r2SCAN run on Ruddlesden-Popper Sr3Fe2O6(001) slab (remark: on (001), next to O and Sr) finished: barrier to splitting adsorbed H2 in r2SCAN = 1.79 eV, barrier to splitting gaseous H2 in r2SCAN = 1.705 eV, transition-state energy for splitting H2 in r2SCAN = 1.71 eV
r2SCAN run on La3CuGeS7 (space group P63), (10-10) surface (remark: on (10−10), next to La and S) finished: barrier to splitting adsorbed H2 in r2SCAN = 0.73 eV, barrier to splitting gaseous H2 in r2SCAN = 0.592 eV, energy of H2's fragments side by side in r2SCAN = 0.54 eV, transition-state energy for splitting H2 in r2SCAN = 0.59 eV
r2SCAN run on orthorhombic Dy2Pd2Ge3(112) slab (space group Cmcm) (remark: on (112), next to Dy and Pd) finished: barrier to splitting adsorbed H2 in r2SCAN = 0.28 eV, barrier to splitting gaseous H2 in r2SCAN = 0.062 eV, energy of H2's fragments side by side in r2SCAN = -0.39 eV, transition-state energy for splitting H2 in r2SCAN = 0.06 eV
r2SCAN run on InV3O9 (space group C2/c), (101) surface (remark: on (101), nearest to O) finished: barrier to splitting adsorbed H2 in r2SCAN = 1.63 eV, barrier to splitting gaseous H2 in r2SCAN = 1.478 eV, transition-state energy for splitting H2 in r2SCAN = 1.48 eV
r2SCAN run on tetragonal Sc4O5(100) slab (space group I4/m) (remark: on (100), next to Sc) finished: barrier to splitting adsorbed H2 in r2SCAN = 0.10 eV, transition-state energy for splitting H2 in r2SCAN = 0.00 eV, energy of H2's fragments side by side in r2SCAN = -1.23 eV
r2SCAN run on orthorhombic TiTa2C3(103) slab (space group Immm) (remark: on (103), next to C and Ta) finished: barrier to splitting adsorbed H2 in r2SCAN = 0.60 eV, barrier to splitting gaseous H2 in r2SCAN = 0.476 eV, energy of H2's fragments side by side in r2SCAN = 0.23 eV, transition-state energy for splitting H2 in r2SCAN = 0.48 eV
r2SCAN run on LaSnO (space group P4/nmm), (102) surface (remark: on (102), next to La and Sn) finished: barrier to splitting adsorbed H2 in r2SCAN = 0.66 eV, barrier to splitting gaseous H2 in r2SCAN = 0.576 eV, energy of H2's fragments side by side in r2SCAN = 0.04 eV, transition-state energy for splitting H2 in r2SCAN = 0.58 eV
r2SCAN run on hexagonal Hf6CoAl2(11-20) slab (space group P-62m) (remark: on the first side of (11−20), next to Hf) finished: barrier to splitting adsorbed H2 in r2SCAN = 0.09 eV, energy of H2's fragments side by side in r2SCAN = -1.72 eV, transition-state energy for splitting H2 in r2SCAN = -0.33 eV
r2SCAN run on ScVGe (space group I4/mmm), (001) surface (remark: on (001), next to Ge and Sc) finished: barrier to splitting adsorbed H2 in r2SCAN = 0.86 eV, barrier to splitting gaseous H2 in r2SCAN = 0.725 eV, transition-state energy for splitting H2 in r2SCAN = 0.73 eV
r2SCAN run on LiAlSi (space group F-43m), (110) surface (remark: on (110), next to Al and Si) finished: barrier to splitting adsorbed H2 in r2SCAN = 0.69 eV, barrier to splitting gaseous H2 in r2SCAN = 0.619 eV, transition-state energy for splitting H2 in r2SCAN = 0.62 eV
r2SCAN run on Ba2Ti3O8 (space group C2/m), (31-1) surface (remark: on (31−1), nearest to O) finished: barrier to splitting adsorbed H2 in r2SCAN = 0.90 eV, barrier to splitting gaseous H2 in r2SCAN = 0.801 eV, transition-state energy for splitting H2 in r2SCAN = 0.80 eV
r2SCAN run on monoclinic Y5ZrN6(131) slab (space group C2/m) (remark: on (131), next to N and Y) finished: barrier to splitting adsorbed H2 in r2SCAN = 0.37 eV, barrier to splitting gaseous H2 in r2SCAN = 0.257 eV, energy of H2's fragments side by side in r2SCAN = -0.11 eV, transition-state energy for splitting H2 in r2SCAN = 0.26 eV
r2SCAN run on BaCuO2 (space group Cmcm), (111) surface (remark: on (111), next to Ba and O) finished: barrier to splitting adsorbed H2 in r2SCAN = 0.36 eV, barrier to splitting gaseous H2 in r2SCAN = 0.27 eV, energy of H2's fragments side by side in r2SCAN = 0.26 eV, transition-state energy for splitting H2 in r2SCAN = 0.27 eV
r2SCAN run on hexagonal Dy3Hg5In(10-10) slab (space group P63/mcm) (remark: on (10−10), next to Dy and Hg) finished: barrier to splitting adsorbed H2 in r2SCAN = 0.81 eV, barrier to splitting gaseous H2 in r2SCAN = 0.579 eV, energy of H2's fragments side by side in r2SCAN = 0.20 eV, transition-state energy for splitting H2 in r2SCAN = 0.58 eV
r2SCAN run on orthorhombic Hf3GaN(130) slab (space group Cmcm) (remark: on (130), next to Hf) finished: barrier to splitting adsorbed H2 in r2SCAN = 0.05 eV, transition-state energy for splitting H2 in r2SCAN = -0.52 eV
r2SCAN run on orthorhombic Ba4ZnSi3(001) slab (space group Pmm2) (remark: on the first side of (001), next to Ba and Zn) finished: barrier to splitting adsorbed H2 in r2SCAN = 0.17 eV, barrier to splitting gaseous H2 in r2SCAN = 0.055 eV, energy of H2's fragments side by side in r2SCAN = -0.84 eV, transition-state energy for splitting H2 in r2SCAN = 0.05 eV
r2SCAN run on tetragonal CaPtIn5(112) slab (space group P4/mmm) (remark: on (112), nearest to Pt) finished: barrier to splitting adsorbed H2 in r2SCAN = 0.45 eV, barrier to splitting gaseous H2 in r2SCAN = 0.431 eV, energy of H2's fragments side by side in r2SCAN = -0.06 eV, transition-state energy for splitting H2 in r2SCAN = 0.34 eV
r2SCAN run on Ga2Ti7O6 (space group C2/m), (40-1) surface (remark: on (40−1), next to Ti) finished: barrier to splitting adsorbed H2 in r2SCAN = 0.06 eV, transition-state energy for splitting H2 in r2SCAN = -0.43 eV, energy of H2's fragments side by side in r2SCAN = -1.95 eV
r2SCAN run on Y3Pt4Ge6 (space group P21/m), (001) surface (remark: on (001), next to Pt and Y) finished: barrier to splitting adsorbed H2 in r2SCAN = 0.15 eV, transition-state energy for splitting H2 in r2SCAN = -0.03 eV, energy of H2's fragments side by side in r2SCAN = -0.75 eV
r2SCAN run on half-Heusler lithium zinc arsenide(110) slab (space group F-43m) (remark: on (110), next to As and Zn) finished: barrier to splitting adsorbed H2 in r2SCAN = 1.09 eV, barrier to splitting gaseous H2 in r2SCAN = 1.001 eV, transition-state energy for splitting H2 in r2SCAN = 1.00 eV
r2SCAN run on HfGe2 (space group Cmcm), (021) surface (remark: on (021), next to Ge and Hf) finished: barrier to splitting adsorbed H2 in r2SCAN = 0.42 eV, barrier to splitting gaseous H2 in r2SCAN = 0.322 eV, energy of H2's fragments side by side in r2SCAN = -0.12 eV, transition-state energy for splitting H2 in r2SCAN = 0.32 eV
r2SCAN run on rock-salt TiC (space group Fm-3m), (100) surface (remark: on (100), next to C and Ti) finished: barrier to splitting adsorbed H2 in r2SCAN = 0.78 eV, barrier to splitting gaseous H2 in r2SCAN = 0.68 eV, energy of H2's fragments side by side in r2SCAN = 0.65 eV, transition-state energy for splitting H2 in r2SCAN = 0.68 eV
r2SCAN run on FeWN2 (space group P63/mmc), (0001) surface (remark: on (0001), next to Fe) finished: barrier to splitting adsorbed H2 in r2SCAN = 0.04 eV, transition-state energy for splitting H2 in r2SCAN = -0.53 eV, energy of H2's fragments side by side in r2SCAN = -1.18 eV
r2SCAN run on tetragonal LaMg6Ge2(112) slab (space group P4/mmm) (remark: on (112), next to Ge, La and Mg) finished: barrier to splitting adsorbed H2 in r2SCAN = 0.45 eV, barrier to splitting gaseous H2 in r2SCAN = 0.3 eV, energy of H2's fragments side by side in r2SCAN = -0.57 eV, transition-state energy for splitting H2 in r2SCAN = 0.30 eV
r2SCAN run on tetragonal CaCu9Si2(210) slab (space group I41/amd) (remark: on (210), next to Cu) finished: barrier to splitting adsorbed H2 in r2SCAN = 0.20 eV, barrier to splitting gaseous H2 in r2SCAN = 0.082 eV, transition-state energy for splitting H2 in r2SCAN = 0.08 eV
r2SCAN run on double perovskite strontium yttrium tantalate(10-1) slab (remark: on (10−1), next to O and Y) finished: barrier to splitting adsorbed H2 in r2SCAN = 0.46 eV, barrier to splitting gaseous H2 in r2SCAN = 0.31 eV, energy of H2's fragments side by side in r2SCAN = -0.66 eV, transition-state energy for splitting H2 in r2SCAN = 0.31 eV
r2SCAN run on tetragonal ordered Mg0.5Zn0.5Se(112) slab (space group P-4m2) (remark: on (112), next to Se and Zn) finished: barrier to splitting adsorbed H2 in r2SCAN = 1.41 eV, barrier to splitting gaseous H2 in r2SCAN = 1.286 eV, energy of H2's fragments side by side in r2SCAN = 1.24 eV, transition-state energy for splitting H2 in r2SCAN = 1.29 eV
r2SCAN run on SrGaGe (space group P63/mmc), (10-14) surface (remark: on (10−14), next to Ge and Sr) finished: barrier to splitting adsorbed H2 in r2SCAN = 0.53 eV, barrier to splitting gaseous H2 in r2SCAN = 0.43 eV, transition-state energy for splitting H2 in r2SCAN = 0.43 eV
r2SCAN run on tetragonal BiSc2O2(001) slab (space group I4/mmm) (remark: on (001), next to Bi and Sc) finished: barrier to splitting adsorbed H2 in r2SCAN = 0.69 eV, barrier to splitting gaseous H2 in r2SCAN = 0.593 eV, transition-state energy for splitting H2 in r2SCAN = 0.59 eV
r2SCAN run on monoclinic Y3PdSi3(20-1) slab (space group C2/m) (remark: on (20−1), next to Si and Y) finished: barrier to splitting adsorbed H2 in r2SCAN = 0.35 eV, barrier to splitting gaseous H2 in r2SCAN = 0.135 eV, transition-state energy for splitting H2 in r2SCAN = 0.13 eV
r2SCAN run on orthorhombic Ti5Nb3(001) slab (space group Pmm2) (remark: on the second side of (001), next to Ti) finished: barrier to splitting adsorbed H2 in r2SCAN = 0.04 eV, energy of H2's fragments side by side in r2SCAN = -1.44 eV, transition-state energy for splitting H2 in r2SCAN = -0.22 eV
r2SCAN run on tetragonal Ti4TaN4(001) slab (space group I4/m) (remark: on (001), next to Ti) finished: barrier to splitting adsorbed H2 in r2SCAN = 0.49 eV, barrier to splitting gaseous H2 in r2SCAN = 0.36 eV, transition-state energy for splitting H2 in r2SCAN = 0.36 eV